CdPd5Se (P4/mmm) by r2SCAN -> resistivity from phonons at 300 K (in the basal plane) 29.41 μΩ cm, resistivity from phonons at 300 K (along c) 21.74 μΩ cm, electron-phonon coupling constant λ 0.273, electrons' mean free path at 300 K 11.97 nm
Pt5ZrSb (P4/mmm) by r2SCAN -> resistivity from phonons at 300 K (in the basal plane) 41.42 μΩ cm, resistivity from phonons at 300 K (along c) 50.09 μΩ cm, electron-phonon coupling constant λ 0.351, electrons' mean free path at 300 K 6.537 nm
MgNiY2 (P4/mmm) by r2SCAN -> resistivity from phonons at 300 K (in the basal plane) 20.47 μΩ cm, electron-phonon coupling constant λ 0.343, electrons' mean free path at 300 K 6.776 nm
HfLaMg6 (P4/mmm) by r2SCAN -> resistivity from phonons at 300 K (in the basal plane) 30.64 μΩ cm, resistivity from phonons at 300 K (along c) 26.97 μΩ cm, electron-phonon coupling constant λ 0.334, electrons' mean free path at 300 K 6.939 nm
Al5Pd (I4/mcm) by r2SCAN -> resistivity from phonons at 300 K (in the basal plane) 25.62 μΩ cm, resistivity from phonons at 300 K (along c) 9.697 μΩ cm, electron-phonon coupling constant λ 0.295, electrons' mean free path at 300 K 12.89 nm
VNi2Zn (P4/mmm) by r2SCAN -> resistivity from phonons at 300 K (in the basal plane) 15.12 μΩ cm, resistivity from phonons at 300 K (along c) 9.819 μΩ cm, electron-phonon coupling constant λ 0.293, electrons' mean free path at 300 K 9.071 nm
MoV (P4/nmm), (4+4) SL by r2SCAN -> resistivity from phonons at 300 K (in the basal plane) 11.76 μΩ cm, resistivity from phonons at 300 K (along c) 17.97 μΩ cm, electron-phonon coupling constant λ 0.592, electrons' mean free path at 300 K 6.579 nm
Sc4Ir2Au (R-3m) by r2SCAN -> resistivity from phonons at 300 K (in the basal plane) 17.66 μΩ cm, resistivity from phonons at 300 K (along c) 19.45 μΩ cm, electron-phonon coupling constant λ 0.221, electrons' mean free path at 300 K 9.856 nm
Al2Ni3CuHf2 (P-4m2) by r2SCAN -> resistivity from phonons at 300 K (in the basal plane) 39.30 μΩ cm, resistivity from phonons at 300 K (along c) 38.94 μΩ cm, electron-phonon coupling constant λ 0.606, electrons' mean free path at 300 K 3.414 nm
Mg3Ca (P63/mmc) by r2SCAN -> resistivity from phonons at 300 K (in the basal plane) 12.20 μΩ cm, resistivity from phonons at 300 K (along c) 14.97 μΩ cm, electron-phonon coupling constant λ 0.301, electrons' mean free path at 300 K 11.34 nm
RhIr (I41/amd) by PBEsol -> resistivity from phonons at 300 K (in the basal plane) 5.570 μΩ cm, resistivity from phonons at 300 K (along c) 6.806 μΩ cm, electron-phonon coupling constant λ 0.374, electrons' mean free path at 300 K 7.804 nm
La3Sb2S (P-3m1) by r2SCAN -> resistivity from phonons at 300 K (in the basal plane) 41.60 μΩ cm, resistivity from phonons at 300 K (along c) 66.74 μΩ cm, electron-phonon coupling constant λ 0.291, electrons' mean free path at 300 K 7.013 nm
Ga3NPAs (P3m1), under 15 GPa by PBEsol (remark: doubtful) -> resistivity from phonons at 300 K (in the basal plane) 58.33 μΩ cm, resistivity from phonons at 300 K (along c) 112.5 μΩ cm, electron-phonon coupling constant λ 0.215, electrons' mean free path at 300 K 13.41 nm
Ta3Ti (P4/nmm), at the lattice parameters of TiV3 by PBEsol (remark: doubtful) -> resistivity from phonons at 300 K (in the basal plane) 33.50 μΩ cm, resistivity from phonons at 300 K (along c) 50.45 μΩ cm, electron-phonon coupling constant λ 2.218, electrons' mean free path at 300 K 1.371 nm
Pt3Au (I4/mmm) by PBEsol -> resistivity from phonons at 300 K (in the basal plane) 11.19 μΩ cm, resistivity from phonons at 300 K (along c) 14.39 μΩ cm, electron-phonon coupling constant λ 0.407, electrons' mean free path at 300 K 7.737 nm
NbTa4Mo (P3m1) by r2SCAN -> resistivity from phonons at 300 K (in the basal plane) 20.11 μΩ cm, resistivity from phonons at 300 K (along c) 20.28 μΩ cm, electron-phonon coupling constant λ 0.771, electrons' mean free path at 300 K 3.752 nm
NiPdGe (P4/nmm), ε_[001] = -0.5%, uniaxial by r2SCAN -> resistivity from phonons at 300 K (in the basal plane) 11.16 μΩ cm, resistivity from phonons at 300 K (along c) 12.10 μΩ cm, electron-phonon coupling constant λ 0.120, electrons' mean free path at 300 K 25.17 nm
La2CCl (R-3m) by r2SCAN -> resistivity from phonons at 300 K (in the basal plane) 34.11 μΩ cm, resistivity from phonons at 300 K (along c) 172.1 μΩ cm, electron-phonon coupling constant λ 0.470, electrons' mean free path at 300 K 4.914 nm
Ir3Ru3MoTi (P4mm), at the lattice parameters of TiMoRu3Ni3 by r2SCAN -> resistivity from phonons at 300 K (in the basal plane) 10.02 μΩ cm, resistivity from phonons at 300 K (along c) 16.58 μΩ cm, electron-phonon coupling constant λ 0.447, electrons' mean free path at 300 K 8.054 nm
WC-type NbN by PBEsol (remark: doubtful) -> resistivity from phonons at 300 K (in the basal plane) 27.69 μΩ cm, resistivity from phonons at 300 K (along c) 38.74 μΩ cm, electron-phonon coupling constant λ 0.101, electrons' mean free path at 300 K 20.21 nm [measured: NbN (cubic, Fm-3m): resistivity 58 μΩ cm; NbN (fcc, Fm-3m): resistivity 78 μΩ cm; NbN (phase not stated): electron–phonon coupling constant 0.95 (femtosecond pump-probe reflectivity)]
Mo5Nb3 (P4/mmm), on the lattice of Ta5Nb3 by PBEsol -> resistivity from phonons at 300 K (in the basal plane) 5.426 μΩ cm, resistivity from phonons at 300 K (along c) 7.473 μΩ cm, electron-phonon coupling constant λ 0.227, electrons' mean free path at 300 K 17.01 nm
Ti2W3 (R-3m) by PBEsol -> resistivity from phonons at 300 K (in the basal plane) 24.08 μΩ cm, resistivity from phonons at 300 K (along c) 22.22 μΩ cm, electron-phonon coupling constant λ 0.571, electrons' mean free path at 300 K 3.684 nm
VZr2C2N (P-3m1) by r2SCAN -> resistivity from phonons at 300 K (in the basal plane) 77.25 μΩ cm, resistivity from phonons at 300 K (along c) 151.9 μΩ cm, electron-phonon coupling constant λ 0.811, electrons' mean free path at 300 K 2.561 nm
W3TiC2Si2 (P3m1) by r2SCAN -> resistivity from phonons at 300 K (in the basal plane) 66.70 μΩ cm, resistivity from phonons at 300 K (along c) 107.1 μΩ cm, electron-phonon coupling constant λ 1.463, electrons' mean free path at 300 K 2.041 nm
Ni2IrPtSi2 (P3m1) by r2SCAN -> resistivity from phonons at 300 K (in the basal plane) 10.45 μΩ cm, resistivity from phonons at 300 K (along c) 14.21 μΩ cm, electron-phonon coupling constant λ 0.185, electrons' mean free path at 300 K 14.17 nm
GaTa4C2As (P-6m2), at the lattice parameters of Ta4SnC2As by PBEsol -> resistivity from phonons at 300 K (in the basal plane) 16.19 μΩ cm, resistivity from phonons at 300 K (along c) 78.86 μΩ cm, electron-phonon coupling constant λ 0.387, electrons' mean free path at 300 K 7.164 nm
Ag3Zn2Sr (P6/mmm), at the lattice parameters of SrMg2Ag3 by r2SCAN -> resistivity from phonons at 300 K (in the basal plane) 21.61 μΩ cm, resistivity from phonons at 300 K (along c) 9.162 μΩ cm, electron-phonon coupling constant λ 0.481, electrons' mean free path at 300 K 9.569 nm
W2Ta3 (I4/mmm) by PBEsol -> resistivity from phonons at 300 K (in the basal plane) 7.753 μΩ cm, resistivity from phonons at 300 K (along c) 11.72 μΩ cm, electron-phonon coupling constant λ 0.488, electrons' mean free path at 300 K 8.460 nm [measured: Ta0.6W0.4 (alloy, Im-3m): resistivity 31 μΩ cm (polycrystal, powder metallurgy, read from smoothed curve)]
Hf2InN (R3m) by r2SCAN -> resistivity from phonons at 300 K (in the basal plane) 19.54 μΩ cm, resistivity from phonons at 300 K (along c) 46.32 μΩ cm, electron-phonon coupling constant λ 0.352, electrons' mean free path at 300 K 7.250 nm
IrCuSn4 (P4/mmm) by r2SCAN -> resistivity from phonons at 300 K (in the basal plane) 20.83 μΩ cm, resistivity from phonons at 300 K (along c) 13.99 μΩ cm, electron-phonon coupling constant λ 0.387, electrons' mean free path at 300 K 10.01 nm
Mo2ZrN3 (P-6m2), at the lattice parameters of ZrNb2N3 by PBEsol (remark: doubtful) -> resistivity from phonons at 300 K (in the basal plane) 65.64 μΩ cm, resistivity from phonons at 300 K (along c) 510.0 μΩ cm, electron-phonon coupling constant λ 1.329, electrons' mean free path at 300 K 1.775 nm
CuNiSb2 (P-3m1) by PBEsol -> resistivity from phonons at 300 K (in the basal plane) 7.376 μΩ cm, resistivity from phonons at 300 K (along c) 12.34 μΩ cm, electron-phonon coupling constant λ 0.296, electrons' mean free path at 300 K 13.68 nm